one Co atom on free-standing monolayer h-BN with a six-atom hole (one ring) whose 6 rim atoms each carry one H
functional: r²SCAN+rVV10
remark: this method missed its lab check
E_sheet + E_free atom − E_sheet+atom at the most stable site: 0.93 eV
saddle-point energy for passing through, measured from the free-atom limit: -0.38 eV
energy at the most stable site relative to bulk Co: 3.96 eV
formation energy of the pass-through transition state, referenced to bulk Co: 4.51 eV
energy of the lowest-energy site referenced to the adatom on the pristine sheet: -0.18 eV
energy change from an adatom on the pristine sheet to the transition state for crossing the sheet: 0.38 eV